Simulation summary

Within r²SCAN, an interfacial In_Ge or In_Si defect in the Si0.75Ge0.25/Si(001) heterostructure (1.69×10¹⁴ cm⁻²) (remark: the alloy is an ordered stand-in) is found to have an energy change on moving the impurity from the main interface site to the Ge site in the second atomic layer of Si0.75Ge0.25 of 0.05 eV, an energy change on moving the impurity from the main interface site to the Si site in the second atomic layer of Si0.75Ge0.25 of 0.00 eV and a relative energy (Si site in bulk-like Si0.75Ge0.25 vs. main interface site) of -0.05 eV.
Within r2SCAN+rVV10, NiO2 (2L) is found to have an interfacial work of separation of 0.33 J/m², a shear stiffness per unit area of 26.4 GPa/nm and an interlayer distance between facing atomic planes of 2.486 Å.
Within r2SCAN+rVV10, Pm-3m SrMg(100) on Fm-3m CrN(100) (remark: this method failed a lab check: work of separation) is found to have a separation work of 1.79 J/m².
Within r2SCAN+rVV10, single-layer PtSe2 supported on Al(100) is found to have an unrelaxed work of adhesion of 0.576 J/m², an interface distance d of 2.554 Å, a contact work function of 4.408 eV and a change in vacuum level upon adsorption of the 2D material of 0.517 eV.
Within r2SCAN+rVV10, the ZrOS(110) [P213]/BP(110) [F-43m] interface is found to have a separation work of 1.13 J/m², a minimum interfacial distance of 1.96 Å and a dipole-induced potential shift at the interface of -0.48 eV.
Sb_Ge at the NiGe(101)/Ge(111) interface (1.79×10¹⁴ cm⁻²) was studied in HSE (remark: an idealized interface; the same calculation in r2SCAN failed its lab check), where its relative energy E_rel on an interior Ge lattice site (main interface site taken as zero) equals 1.31 eV, its dopant energy on the Ge lattice site in the third Ge atomic layer from the interface, relative to the primary interface site equals 0.91 eV, its energy difference ΔE for Ge-site substitution in the first NiGe atomic layer, measured from the main interface site equals 0.00 eV and its relative energy (Ge site in bulk-like NiGe vs. main interface site) equals 0.54 eV.
Within r²SCAN, HfGe2 on a ZnO(0001) substrate is found to have an interfacial energy σ of -2.61 J/m².
Within HSE06+SOC, Ge1−xSnx (x = 0.125)/Si0.3125Ge0.5625Sn0.125, pseudomorphic on Ge0.875Sn0.125(001) is found to have a conduction band step from Ge0.875Sn0.125 to Si0.3125Ge0.5625Sn0.125 of 0.191 eV, a valence band step from Si0.3125Ge0.5625Sn0.125 to Ge0.875Sn0.125 of 0.178 eV, a calculated Eg(Ge0.875Sn0.125) of 0.268 eV and a calculated Eg(Si0.3125Ge0.5625Sn0.125) of 0.637 eV.
P63/mmc V2AlC(0001) on Fm-3m Ag(111) was studied in r2SCAN+rVV10, where its separation work equals 3.56 J/m², its minimum interfacial distance equals 2.83 Å and its Φ(V2AlC) − Φ(Ag) equals 0.42 eV.
single-layer GeS supported on Zn(0001) was studied in r2SCAN+rVV10, where its unrelaxed work of adhesion equals 0.525 J/m², its interface distance d equals 2.884 Å, its contact work function equals 4.356 eV and its change in vacuum level upon adsorption of the 2D material equals -0.146 eV.
SrZrO3/Ba0.5Sr0.5Zr0.5Sn0.5O3, pseudomorphic on SrZrO3(001) was studied in a dielectric-dependent hybrid+SOC (remark: this method failed a lab check: barrier for electrons), where its conduction band step from SrZrO3 to Ba0.5Sr0.5Zr0.5Sn0.5O3 equals 0.624 eV.
Within r2SCAN+rVV10, the ZrO2(110) [Fm-3m] (distorted by relaxation)/MoO2(100) [P42/mnm] interface (remark: this method missed its lab check) is found to have an out-of-plane static permittivity of the film's bulk crystal of 37.8 and a bulk ε∞ of the film material along the surface normal of 5.33.